Computed values

CuInSnSe₄ in I4̄
functional: r²SCAN+rVV10 and r²SCAN
remark: signs depend on the cell's orientation
piezoelectric strain coefficient (d14): -5.3 pC/N
piezoelectric strain coefficient (d15): 5.0 pC/N
piezoelectric strain coefficient (d31): 4.2 pC/N
piezoelectric strain coefficient (d36): -10.3 pC/N

TaCoGe in F-43m
functional: r²SCAN
remark: signs depend on the cell's orientation
piezoelectric strain coefficient (d14): -2.1 pC/N

Cr₄OF₁₁ in P1
functional: r²SCAN+U and HSE06
remark: signs depend on the cell's orientation
piezoelectric strain coefficient (d31): -0.4 pC/N
piezoelectric strain coefficient (d32): -0.1 pC/N
piezoelectric strain coefficient (d33): -0.1 pC/N
piezoelectric strain coefficient (d34): -0.2 pC/N
piezoelectric strain coefficient (d35): -0.4 pC/N
piezoelectric strain coefficient (d36): -0.5 pC/N

NbP2Se6 in P1
functional: r²SCAN+rVV10 and HSE06
remark: signs depend on the cell's orientation
piezoelectric strain coefficient (d21): -2.4 pC/N
piezoelectric strain coefficient (d22): 2.8 pC/N
piezoelectric strain coefficient (d23): 2.0 pC/N
piezoelectric strain coefficient (d24): 4.9 pC/N
piezoelectric strain coefficient (d25): -5.3 pC/N
piezoelectric strain coefficient (d26): 1.8 pC/N

SiNF in Pmn2₁
functional: r²SCAN+rVV10 and r²SCAN
remark: signs depend on the cell's orientation
piezoelectric strain coefficient (d15): 0.3 pC/N
piezoelectric strain coefficient (d24): 0.7 pC/N
piezoelectric strain coefficient (d31): 0.2 pC/N
piezoelectric strain coefficient (d32): -2.7 pC/N
piezoelectric strain coefficient (d33): 1.1 pC/N

CuPt-ordered InAs₀.₅P₀.₅
functional: r²SCAN+rVV10 and r²SCAN
remark: signs depend on the cell's orientation
piezoelectric strain coefficient (d15): 0.4 pC/N
piezoelectric strain coefficient (d22): 0.2 pC/N
piezoelectric strain coefficient (d31): 0.2 pC/N
piezoelectric strain coefficient (d33): -0.2 pC/N

K3La(AsO4)2 in P21
functional: r²SCAN
remark: signs depend on the cell's orientation
piezoelectric strain coefficient (d14): 1.3 pC/N
piezoelectric strain coefficient (d16): -2.1 pC/N
piezoelectric strain coefficient (d21): -2.7 pC/N
piezoelectric strain coefficient (d22): 5.5 pC/N
piezoelectric strain coefficient (d23): -1.1 pC/N
piezoelectric strain coefficient (d25): 5.1 pC/N

BaSi₇N₁₀ in Pc
functional: r²SCAN
remark: signs depend on the cell's orientation
piezoelectric strain coefficient (d31): -0.7 pC/N
piezoelectric strain coefficient (d32): 0.9 pC/N
piezoelectric strain coefficient (d33): 0.3 pC/N
piezoelectric strain coefficient (d35): -1.2 pC/N

Ga3AlSb4 in P-43m
functional: r²SCAN+rVV10 and r²SCAN
remark: signs depend on the cell's orientation
piezoelectric strain coefficient (d14): -4.2 pC/N

CuZnV₂O₇ in C2
functional: r²SCAN and HSE06
remark: signs depend on the cell's orientation
piezoelectric strain coefficient (d34): -2.8 pC/N
piezoelectric strain coefficient (d36): -0.9 pC/N

YCuSnS₃ in Ama2
functional: r²SCAN
remark: signs depend on the cell's orientation
piezoelectric strain coefficient (d15): -16.5 pC/N
piezoelectric strain coefficient (d24): -13.6 pC/N
piezoelectric strain coefficient (d31): -2.3 pC/N
piezoelectric strain coefficient (d32): 0.0 pC/N
piezoelectric strain coefficient (d33): -12.3 pC/N

Sr₂V₃O₉ in Cc
functional: r²SCAN+U and HSE06
remark: signs depend on the cell's orientation
piezoelectric strain coefficient (d31): 0.5 pC/N
piezoelectric strain coefficient (d32): 0.9 pC/N
piezoelectric strain coefficient (d33): -5.5 pC/N
piezoelectric strain coefficient (d35): -4.8 pC/N

Ca₃MoN₄ in Pmn2₁
functional: r²SCAN
remark: signs depend on the cell's orientation
piezoelectric strain coefficient (d15): 3.8 pC/N
piezoelectric strain coefficient (d24): 3.8 pC/N
piezoelectric strain coefficient (d31): 13.4 pC/N
piezoelectric strain coefficient (d32): 10.1 pC/N
piezoelectric strain coefficient (d33): -36.3 pC/N

BaMg₂Al₂N₄ in Cm
functional: r²SCAN
remark: signs depend on the cell's orientation
piezoelectric strain coefficient (d31): -0.8 pC/N
piezoelectric strain coefficient (d32): 0.0 pC/N
piezoelectric strain coefficient (d33): 0.2 pC/N
piezoelectric strain coefficient (d35): -1.6 pC/N

Y2Si3O3N4 in P-421m
functional: r²SCAN
remark: signs depend on the cell's orientation
piezoelectric strain coefficient (d14): 4.8 pC/N
piezoelectric strain coefficient (d36): 0.8 pC/N

LaMgON in Pca21
functional: r²SCAN
remark: signs depend on the cell's orientation
piezoelectric strain coefficient (d15): -6.5 pC/N
piezoelectric strain coefficient (d24): -8.1 pC/N
piezoelectric strain coefficient (d31): -12.5 pC/N
piezoelectric strain coefficient (d32): -13.8 pC/N
piezoelectric strain coefficient (d33): 25.0 pC/N